Calculated properties

hexagonal SrTe(10-10) surface in P6_3/mmc, No. 194, 4.0 Å slab by HISS+SOC => ionization energy 5.06 eV
monoclinic CdK2Cl4(100) surface in C2/m, No. 12, 22.9 Å slab by r²SCAN+D3(BJ) => ionization energy 6.42 eV
HgGa4P4Se in R3m, (11-20) surface, 7.8 Å film by DFT-HSE06 => ionization energy 5.90 eV
tetragonal GaAuMg2Se4(100) surface in I-42m, No. 121, 5.9 Å slab by DFT-r2SCAN => ionization energy 6.15 eV
orthorhombic Cd3Mg2Se2Te3(100) surface in Imm2, No. 44, 8.9 Å slab by DFT-r2SCAN (remark: doubtful: the cells may differ in a second way, such as a distortion that only some of them made, so their differences needn't come from the stated change) => ionization energy 5.75 eV
Sc4GeO8 in C2/m, (100) surface, 10.1 Å film by DFT-PBEsol => ionization energy 8.28 eV
RbAuC2 in P4/mmm, (110) surface, 15.8 Å film by DFT-r2SCAN => ionization energy 4.78 eV
AlRhCl6, substitutional Co on the Rh site in a sheet, 1/4 substitution by DFT-r2SCAN => ionization energy 7.27 eV
Hf2CN4 in P-3m1, (11-20) surface, 5.3 Å film by DFT-HSE06 => ionization energy 5.43 eV
alpha-Mg2C3(100) surface, 10.5 Å slab by DFT-HSE06 => ionization energy 5.12 eV
WSrO4, (010)-oriented film, slab thickness of about 12 Å, indexed in the ordered cell, O atoms nearest the surface replaced with Se by DFT-PBEsol => ionization energy 5.66 eV
triclinic KBr3(001) surface in P-1, No. 2, 14.0 Å slab by N12-SX => ionization energy 6.84 eV
PtSSe in P-3m1, sheet, 1 layer by rev-vdW-DF2 (remark: doubtful) => ionization energy 6.46 eV
monoclinic NbTaO5(010) surface in P2_1/m, No. 11, 3.8 Å slab by HSE06@PBE => ionization energy 7.95 eV
AcLaS4, (010) film, about 8 Å thick (on the ordered crystal's own axes), with Lu for the outermost Ac by SOGGA => ionization energy 4.60 eV
Na2Li2PbSb2 in R-3m, (0001) surface, 8.4 Å film by DFT-PBEsol => ionization energy 2.62 eV